Computed values

amorphous In-Ga-Zn-O (In:Ga:Zn = 3:1:1), O atom (neighbours Ga at 1.82 Å (which has 4 O), Zn at 1.97 Å (4 O), In at 2.11 Å (5 O)), quenched, defect-free, sample ID 7, 1 eV broadening applied, energy calibrant: measured ZnO peak
functional: r2SCAN with half a core hole
remark: not checked against measurements; a learned potential made the glass
O K-edge XANES peak height (absolute cross section, peak 1 of 2): 1.16 Mb
peak absorption cross section at the oxygen K edge (2nd peak out of 2): 0.64 Mb

amorphous In-Ga-Zn-O (In:Ga:Zn = 1:4:1), O atom (neighbours Ga at 1.89 Å (which has 4 O), In at 2.11 Å (5 O), Ga at 2.16 Å (5 O), In at 2.21 Å (6 O)), quenched, defect-free, sample ID 2, 1 eV broadening applied, energy calibrant: measured ZnO peak
functional: LAK with a full core hole on r2SCAN geometries
remark: not checked against measurements; a learned potential made the glass
O K-edge XANES peak height (absolute cross section, peak 1 of 4): 1.02 Mb
peak absorption cross section at the oxygen K edge (2nd peak out of 4): 0.98 Mb
O K-edge XANES peak cross-section (peak 3 of 4): 0.67 Mb
peak absorption cross section σ_peak at the oxygen K edge (4th peak out of 4): 0.37 Mb

low-density non-crystalline InGaZnO₄ (mass density 5.24 g/cm³), O atom (neighbours Ga at 1.85 Å (which has 4 O), Zn at 1.93 Å (4 O), In at 2.17 Å (6 O); 3.27 Å from the defect) at an O vacancy (charge 0; the missing O was bonded to 1 Ga and 2 Zn; nearest metals Ga at 1.6 Å, Zn at 1.7 Å, Zn at 2.1 Å, Zn at 2.9 Å and Ga at 3.0 Å), spectrum broadened by 1 eV, photon energies calibrated using the experimental ZnO peak
functional: r2SCAN with a full core hole
remark: not checked against measurements; a learned potential made the glass; includes a lasting rearrangement of the glass
O K-edge XANES peak height (absolute cross section, peak 1 of 3): 1.07 Mb
peak absorption cross section at the oxygen K edge (2nd peak out of 3): 0.38 Mb
O K-edge XANES peak cross-section (peak 3 of 3): 0.40 Mb

amorphous In-Ga-Zn-O (In:Ga:Zn = 2:3:1), O atom (neighbours Ga at 1.94 Å (which has 5 O), Ga at 1.95 Å (5 O), Ga at 2.15 Å (5 O), In at 2.18 Å (5 O); 2.49 Å from the defect) at an O vacancy (charge 0; the missing O was bonded to 1 In and 2 Ga; nearest metals Ga at 1.5 Å, Ga at 1.5 Å, In at 2.3 Å, Ga at 2.7 Å and Ga at 3.5 Å), spectrum broadened by 1 eV, photon energies calibrated using the experimental ZnO peak
functional: r2SCAN with a full core hole
remark: not checked against measurements; a learned potential made the glass
O K-edge XANES peak height (absolute cross section, peak 1 of 2): 1.29 Mb
peak absorption cross section at the oxygen K edge (2nd peak out of 2): 0.91 Mb

amorphous Ga-Zn oxide (Ga:Zn = 1:2), O atom (neighbours Ga at 1.84 Å (which has 4 O), Zn at 1.89 Å (4 O), Zn at 1.94 Å (4 O)), defect-free, quenched sample 5, 1 eV broadening, energy scale calibrated to ZnO's measured peak
functional: r2SCAN with a full core hole
remark: not checked against measurements; a learned potential made the glass
O K-edge XANES peak height (absolute cross section, peak 1 of 3): 1.05 Mb
peak absorption cross section at the oxygen K edge (2nd peak out of 3): 1.09 Mb
O K-edge XANES peak cross-section (peak 3 of 3): 0.43 Mb

amorphous In-Ga-Zn-O (In:Ga:Zn = 1:3:2), O atom (of a hydroxyl; neighbours Zn at 2.08 Å (which has 4 O), Zn at 2.08 Å (4 O), In at 2.17 Å (6 O); H at 0.987 Å; 0.99 Å from the defect) at interstitial H (charge +1; as a hydroxyl; nearest metals Zn at 2.5 Å, Zn at 2.5 Å, In at 2.6 Å, In at 2.7 Å and In at 2.8 Å), spectrum broadened by 1 eV, photon energies calibrated using the experimental ZnO peak
functional: r2SCAN with a full core hole
remark: not checked against measurements; a learned potential made the glass
O K-edge XANES peak height (absolute cross section, peak 1 of 2): 1.42 Mb
peak absorption cross section at the oxygen K edge (2nd peak out of 2): 1.26 Mb

amorphous In-Zn-O with In:Zn = 2:1, O atom (neighbours In at 2.12 Å (which has 5 O), In at 2.16 Å (6 O), In at 2.18 Å (5 O), In at 2.24 Å (5 O)), quenched, defect-free, sample ID 2, 1 eV broadening applied, energy calibrant: measured ZnO peak
functional: LAK with a full core hole on r2SCAN geometries
remark: not checked against measurements; a learned potential made the glass
O K-edge XANES peak height (absolute cross section, peak 1 of 3): 1.18 Mb
peak absorption cross section at the oxygen K edge (2nd peak out of 3): 0.67 Mb
O K-edge XANES peak cross-section (peak 3 of 3): 0.44 Mb

amorphous In-Ga-Zn-O (In:Ga:Zn = 5:1:3), O atom (neighbours Zn at 1.99 Å (which has 3 O), In at 2.13 Å (5 O), In at 2.25 Å (6 O), In at 2.41 Å (5 O); 2.51 Å from the defect) at an O vacancy (charge 0; the missing O was bonded to 2 In and 2 Zn; nearest metals Zn at 1.6 Å, Zn at 1.7 Å, In at 2.0 Å, In at 2.3 Å and Ga at 3.3 Å), spectrum broadened by 1 eV, photon energies calibrated using the experimental ZnO peak
functional: LAK with a full core hole on r2SCAN geometries
remark: not checked against measurements; a learned potential made the glass; the structure isn't a minimum in HSE06
O K-edge XANES peak height (absolute cross section, peak 1 of 2): 0.72 Mb
peak absorption cross section at the oxygen K edge (2nd peak out of 2): 0.89 Mb